First-principles data

DFT-PBE gives Cu2GaInO4 (P2/m) a mean Ga-site bond distance (CN = 6) of 2.053 Å.